DFT results

## tetragonal GeSi$_{5}$ (space group No. 119), under 3 GPa pressure
HSE06 hybrid DFT results
calculated band gap E$_{g}$: 1.08 eV

## hexagonal MoVS$_{4}$ (space group No. 187)
DFT (PBEsol) results
remark: doubtful: it includes the strain energy of another functional's geometry
E$_{f}$: -0.98 eV per atom

## monoclinic Na$_{2}$Cd$_{2}$SSe$_{2}$ (space group No. 12)
PET-OMAD-S (machine-learned potential) results
mean atomic volume: 26.3 Å^3/atom

## monoclinic VB$_{2}$F$_{8}$ (space group No. 12)
TASK results
maximum atom-resolved spin moment: 2.814 μ_B

## orthorhombic AlB$_{2}$P$_{2}$As (space group No. 44), (100) biaxial strain, ε = +1%
r2SCAN meta-GGA results
remark: without LO-TO splitting
ω$_{max}$(Γ): 702 1/cm

## tetragonal AgMg$_{2}$GaSe$_{4}$ (space group No. 121)
LAK results
calculated E$_{g}$^dir: 2.393 eV

## rhombohedral GeSc$_{2}$Te$_{4}$ (space group No. 166), +1.5% (0001) biaxial strain, out-of-plane dimension fixed
DFT-LDA results
strain energy E$_{s}$: 3.987 meV per atom
direction-averaged in-plane stress σ$_{ip}$ (positive for tension): 1.489 GPa

## hexagonal Ta$_{2}$Ru$_{3}$VN$_{6}$ (space group No. 187)
HSE06 hybrid DFT results
N(E) within ~0.4 eV of E$_{F}$: 0.512 states/eV per atom